DFT results

According to r2SCAN meta-GGA, the (110) surface of chalcopyrite MgSnP2 has an ionisation energy of 5.67 eV.